First-principles data

Compound & Symmetry & Case & Theory & Isotropic ¹⁴N hyperfine coupling a [MHz] & Axial ¹⁴N hyperfine coupling b (A∥ = a + 2b) [MHz] & Quadrupole coupling eQVzz/h of ¹⁴N [MHz] & Net spin on the atom (in its Voronoi cell) [electrons] \\
\hline
beta-Si$_3$N$_4$ & P6$_3$/m, no. 176 & antisite N on the Si sublattice, charge 0, spin 1/2, about C1 symmetry, nucleus: N with 2 Si at 1.64 Å, 2.31 Å from the atom with the most spin & DD-PBE0 on HSE06 geometries & 46.0 & 8.90 & -1.53 & 0.188 \\